DFT results

Crystal & Symmetry & Case & Method & Remark & Result & experiment \\
\hline
Hf3Zr9O4 & R32 & (01-15) surface & DFT-r2SCAN & - & E$_{vac}$ − E$_{F}$ 3.27 eV & - \\
cubic Co$_{7}$SrF$_{16}$ & Fm$\bar{3}$m, no. 225 & - & r²SCAN+U & the magnetic order is undecided & largest local moment 2.71 μB; saturation magnetization 0.13 T; E(lowest non-FM order) − E(FM) -10 meV per magnetic atom & - \\
Sr6RhCu5As6 & P-62m & (30-34) surface & DFT-r2SCAN & - & E$_{vac}$ − E$_{F}$ 3.48 eV & - \\
C15 Mo$_{2}$Zr & Fd$\bar{3}$m, no. 227 & - & the RPA on formation and cohesion (on r²SCAN's orbitals) & - & cohesive energy in the random-phase approximation 6.34 eV atom⁻¹ & - \\
NaSrPaZrO6 & P21 & - & DFT-HSE06 & - & calculated E$_{g}$^dir 5.49 eV; calculated band gap with SOC 5.13 eV & - \\
V5Ni6Sn6 & Cm & - & DFT-r2SCAN & - & shear modulus 57 GPa; Young's modulus (Y) 146 GPa & - \\
orthorhombic MgCs$_{2}$Ge & Cmcm, no. 63 & - & DFT-HSE06 & - & calculated bandgap energy 0.49 eV & - \\
rhombohedral Pt$_{2}$SbP$_{7}$F$_{24}$ & R3m, no. 160 & (11$\bar{2}$3) surface & r²SCAN+rVV10 & - & surface energy γ 0.13 J/m2 & - \\
orthorhombic tungsten dioxide (WO$_{2}$) & Pbcn, no. 60 & - & r²SCAN+U & - & E$_{form}$ -1.94 eV atom⁻¹ & WO2 (P21/c): formation enthalpy -570 kJ/mol (298 K) \\
orthorhombic magnesium silicon phosphide (MgSiP$_{2}$) & Pna2$_{1}$, no. 33 & - & DFT-r2SCAN & - & net magnetic moment μ 0.00 μB per atom & - \\
monoclinic IrW & P2/m, no. 10 & (001) surface & DFT-PBEsol & - & E$_{vac}$ − E$_{F}$ 4.79 eV & - \\
RuO4 & C2/c & - & r²SCAN+U & - & mass density 3.51 g/cm3; formation energy with respect to competing phases 205 meV atom⁻¹ & density 3.29 g/cm³ (monoclinic, 298 K) \\